| compound | space group | case | method | remark | result |
|---|---|---|---|---|---|
| Ga5CuY | #123 | - | DFT (PBEsol) | - | resistivity ρ at 300 K 20.6 μΩ·cm |
| hexagonal GaP | - | ε = +1.6% along [11-20], all other strain components zero | MS1 | - | E_strained − E_unstrained 3.436 meV/atom; longitudinal stress in uniaxial tension (+) or compression (−) 3.041 GPa |
| Pd2Si3 | #194 | fixed Ni2Si3 cell | r²SCAN+rVV10 | - | D(E) averaged from about 0.2 eV below to about 0.2 eV above EF 0.202 states/eV per atom |
| Zn2ZrSc | #123 | - | r2SCAN meta-GGA | - | formation energy -0.37 eV per atom |
| Li2K2SeTe | #99 | - | DFT (PBEsol) | - | average volume per atom 26.4 Å^3/atom |
| ScSF | #129 | - | HSE06 hybrid DFT | - | calculated bandgap 1.64 eV |
| Pt7PdSi4 | #121 | - | r2SCAN meta-GGA | - | average volume per atom 15.4 Å^3/atom |
| BaCaZn2Sn2 | P-3m1 | - | DFT (PBEsol) | doubtful: it relaxed to a cell whose proportions differ from the given one's by over 8% | lowest Γ-point phonon frequency excluding acoustic modes (imaginary reported as negative) 21.53 cm^-1 |
| TaW2Ru | Pm | - | HSE12s | - | D(E) averaged from about 0.2 eV below to about 0.2 eV above EF 0.643 states/eV per atom; average Fermi velocity 4.710 10⁵ m/s |
| VMoSe4 | #187 | - | rVV10 | - | average volume per atom 21.2 Å^3/atom |
| AlB2N3 | #186 | - | TASK | - | calculated bandgap 5.22 eV |
| MgAgSe2O6 | C2/m | +1.2% uniaxial strain along [100] | HSE12 | - | calculated bandgap 0.00 eV |
| Bi2Ca3Ba3SbH3 | #155 | at 8 gigapascals | r2SCAN meta-GGA | without LO-TO splitting | highest phonon wavenumber at q = 0 (without LO–TO splitting) 1157 cm^-1 |
| AgRb3Cs2O2Te | #25 | - | r²SCAN+D4 | - | average volume per atom 35.9 Å^3/atom |
| AuBaH3 | #160 | - | SG4 | - | elastic tensor component C13 12.95 GPa; elastic tensor component C33 37.19 GPa; elastic tensor component C44 9.46 GPa; ν (Hill average) 0.285; longitudinal wave speed cL in a polycrystal 2.546 km s⁻¹; polycrystalline shear wave velocity 1.396 km s⁻¹ |
| NiIn2 | Fm-3m | +2% biaxial strain in the (001) plane, other dimensions held | SevenNet-l3i5 (machine-learned potential) | - | lowest Γ-point phonon frequency excluding acoustic modes (imaginary reported as negative) 102.7 cm^-1 |
| Au2InSb | #166 | uniaxially strained by +2.4% along [1-100] | optB86b-vdW | doubtful | E_strained − E_unstrained 0.626 meV/atom |
| InVO2 | #166 | - | DFT (PBEsol) | - | total magnetic moment per atom 0.42 μB/atom |
| SnSb4Te7 | #164 | - | DFT-LDA | without LO-TO splitting | highest phonon wavenumber at q = 0 (without LO–TO splitting) 167 cm^-1 |
| Zn2SrP2 | #139 | - | HSE06 hybrid DFT | - | ρ 4.603 g/cm³; mean NN distance 2.638 angstrom; unit-cell edge length a 3.945 angstrom; c-axis length 13.00 angstrom; mean distance d_avg of the 4 nearest atoms from the Zn site 2.474 angstrom |
| Al4Ti2Y | #139 | - | DFT (PBEsol) | - | calculated bandgap 0.00 eV |
| ZrGeO4 | #65 | +1.5% equibiaxial strain in (001), other strain components zero | SG4 | - | calculated Eg^dir 1.281 eV |
| BaSc2As2 | I4/mmm | - | r2SCAN meta-GGA | - | basal-plane ρe-ph at 300 K 81.58 μΩ·cm; ρc (phonon-limited, 300 K) 145.5 μΩ·cm; electron-phonon coupling strength λ 0.573; 300 K electron mean free path 2.193 nm |
| MgCdGe2Bi2As2 | #5 | - | DFT (PBEsol) | - | E_mix (ref. MgCdGe2As4 and MgCdGe2Bi4, both I-4) 25.68 meV/atom |
| SrS3 | #113 | - | CAM-B3LYP | - | average volume per atom 23.2 Å^3/atom |
| Ba2ZrPdO6 | Fm-3m | - | PET-OMAD-S (machine-learned potential) | - | bulk modulus B0 160 GPa |
| BiTi2 | #139 | under biaxial strain of +3% in the (100) plane | HISS | doubtful: the cells may be in different spin or electronic states, so their differences needn't come from the stated change | D(E) averaged from about 0.2 eV below to about 0.2 eV above EF 0.485 states/eV per atom; E_strained − E_unstrained 12.21 meV/atom |
| AcSr2NaTe4 | #10 | - | r2SCAN meta-GGA | - | formation energy -1.84 eV per atom |
| In2S2Se | #9 | - | r2SCAN meta-GGA | - | static relative permittivity 12.6 |
| TaTiBa2O6 | #123 | - | PBEsol+DMFT | - | calculated bandgap 0.00 eV |
| ScZrV2Bi2 | I4mm | - | HSE12s | - | D(E) averaged from about 0.2 eV below to about 0.2 eV above EF 0.533 states/eV per atom |
| AlSc5YN7 | #160 | uniaxially strained by -3% along [1-100] | r²SCANh | - | calculated Eg^dir 1.827 eV; E_strained − E_unstrained 12.34 meV/atom; longitudinal stress in uniaxial tension (+) or compression (−) -11.82 GPa |